We ran DFT-HSE06 on monoclinic strontium aluminum niobium oxide SrAlNbO₅ in C2/c, monoclinic and found that its calculated band gap E_g is 4.7 eV.